- Ba2MgP2 in Cmc21, (011) surface: r²SCAN+rVV10 surface energy γ 0.74 J/m²
- Sr3NiPtO6 in R-3c, (10-11) surface: r2SCAN surface energy γ 1.31 J/m²
- Rh3SnB in I4/mcm, (100) surface: r2SCAN surface energy γ 1.68 J/m²
- (100)-oriented monoclinic LaIn3I6 surface in P21/c: r²SCAN+rVV10 (remark: perhaps lowered by a distortion) surface energy γ 0.17 J/m²
- MgHfBi in I4/mmm, (001) surface: r2SCAN surface energy γ 0.42 J/m²
- (102)-oriented tetragonal Cu2BeSiTe4 surface in I-42m: r2SCAN surface energy γ 0.40 J/m²
- (10-10)-oriented rhombohedral SmGeO surface in R-3m: r2SCAN surface energy γ 1.21 J/m²
- (1-31)-oriented triclinic Zn8Ge4Si4SbP15 surface in P1: r2SCAN surface energy γ 0.90 J/m²
- (10-10)-oriented hexagonal Zr5SiSb3 surface in P63/mcm: r2SCAN surface energy γ 1.20 J/m²
- CoNiAs2 in P-3m1, (10-10) surface: r2SCAN surface energy γ 0.94 J/m²
- (111)-oriented tetragonal InSn3Te4 surface in P4/mmm: r²SCAN+rVV10 surface energy γ 0.37 J/m²
- (100)-oriented half-Heusler TiRhSn surface: r2SCAN surface energy γ 1.41 J/m²
- (210)-oriented beta-W surface: r2SCAN surface energy γ 3.72 J/m² [observed: W (Im-3m): mean surface energy 2.9 J/m² (crystal-vapour)]
- YSc2O4 in Cmcm, (130) surface: r²SCAN+rVV10 surface energy γ 1.37 J/m²
- insizwaite (PtBi2), (100) facet: r2SCAN surface energy γ 0.59 J/m²
- Gd2Pt2Cd in P4/mbm, (221) surface: r2SCAN surface energy γ 1.19 J/m²
- (101)-oriented tetragonal Ga2SiS surface in I-42d: r2SCAN surface energy γ 0.83 J/m²
- Cu2HgSnSe2S2 in C2, (100) surface: r²SCAN+rVV10 surface energy γ 0.44 J/m²
- tistarite (Ti2O3), (11-20) facet: r2SCAN surface energy γ 1.44 J/m²
- (0001)-oriented rhombohedral Pt2Te3 surface in R-3m: r²SCAN+D4 surface energy γ 0.22 J/m²
- AsPO5 in P212121, (012) surface: r2SCAN surface energy γ 1.18 J/m²
- (101)-oriented triclinic AgGa3(NO2)4(NO3)16 surface in P1: r²SCAN+rVV10 (remark: perhaps lowered by a distortion) surface energy γ 0.24 J/m²
- Sr10O(PO4)6 in P3, (10-10) surface: r2SCAN surface energy γ 0.90 J/m²
- (010)-oriented orthorhombic Y5In2O2 surface in Imma: r²SCAN+rVV10 surface energy γ 1.06 J/m²